Computed values

[mBEEF] CdZn2STe2 (space group P3m1), (11-20) surface, 4.2 Å film: IP = 6.0 eV
[PBEsol+D3(BJ)] In5N2P3 (space group Cm), neutral P vacancy (site 3 of 3), 30-atom cell, from the pure elements (remark: doubtful: it includes the strain energy of another functional's geometry): E_form = 2.0 eV